Calculated properties

[DFT-LDA] polar orthorhombic (Pca21) HfO2 with Sn on 6.25% of the cation sites, stress-free, one quasi-random Hf30Sn2O64 cell, uniform polarization reversal with the polar and spacer layers swapping roles (remark: the same calculation in r2SCAN+rVV10 missed its lab check; real films switch at far lower fields): Ec,int from the path's maximum slope, forward direction = 18.5 MV/cm, intrinsic coercive field from max. dE/dP along the path, backward switching = 18.5 MV/cm